First-principles data

As measured, CaB6 (Pm-3m) has a = 4.145 Å (cubic) and a density of 2.49 g/cm³ (cubic).
Task: estimate the r2SCAN meta-GGA result for CaB6 (Pm-3m).
Answer: unit-cell edge length a 4.139 Å, crystallographic density Dx 2.457 g cm⁻³ and nearest-neighbor distance averaged over all atoms 1.867 Å

Q: What does DFT (PBEsol) give for WRuO5 (Amm2) (biaxially strained by -1.5% in the (100) plane)?
A: The unit-cell edge length a is 3.734 Å, the length of lattice vector b is 3.845 Å, the lattice parameter c is 12.09 Å, the crystallographic density Dx is 6.979 g cm⁻³, the nearest-neighbor distance averaged over all atoms is 1.865 Å and the min. O–1NN distance is 1.775 Å.

Q: What does DFT (PBE) give for ordered Ba1.5Sr0.5Bi (Immm) (biaxially strained by -1.5% in the (010) plane)?
A: The unit-cell edge length a is 5.236 Å, the length of lattice vector b is 5.413 Å, the lattice parameter c is 18.72 Å, the crystallographic density Dx is 5.743 g cm⁻³, the nearest-neighbor distance averaged over all atoms is 3.579 Å and the min. Ba–1NN distance is 3.548 Å.

Task: estimate the DFT (PBEsol) result for BaPbZr2O6 (Pmm2) (-0.5% uniaxial strain along [010]).
Answer: unit-cell edge length a 4.170 Å, length of lattice vector b 8.284 Å, lattice parameter c 4.209 Å, crystallographic density Dx 7.115 g cm⁻³, nearest-neighbor distance averaged over all atoms 2.177 Å and min. Ba–1NN distance 2.857 Å

Task: estimate the PBE+U result for warwickite-type Fe2BO4 (Pnma).
Answer: unit-cell edge length a 9.537 Å, length of lattice vector b 3.186 Å and lattice parameter c 9.457 Å

In experiments on unstrained Mn2ZnTe4 (spinel, Fd-3m), a = 11 Å (sample contains ZnTe and unknown impurity, X-ray diffraction).
Q: What does DFT (PBE) give for Mn2ZnTe4 (Fd-3m) (biaxially strained by +0.75% in the (111) plane)?
A: The unit-cell edge length a is 11.53 Å, the crystallographic density Dx is 5.949 g cm⁻³, the nearest-neighbor distance averaged over all atoms is 2.705 Å, the min. Zn–1NN distance is 2.671 Å, the largest Zn–ligand distance in the first coordination shell is 2.678 Å and the out-of-plane strain normal to (111) is -0.608 %.

Task: estimate the DFT (PBEsol) result for Al5Cu (P-3m1).
Answer: unit-cell edge length a 2.809 Å, lattice parameter c 26.86 Å, crystallographic density Dx 3.592 g cm⁻³, nearest-neighbor distance averaged over all atoms 2.696 Å, min. Al–1NN distance 2.583 Å and largest Al–ligand distance in the first coordination shell 2.874 Å

Q: What does DFT (PBE) give for ordered CdS0.5Se0.5 (R3m) (R3m ordering, 50% unlike pairs)?
A: The unit-cell edge length a is 4.288 Å, the lattice parameter c is 84.16 Å, the crystallographic density Dx is 4.995 g cm⁻³ and the nearest-neighbor distance averaged over all atoms is 2.598 Å.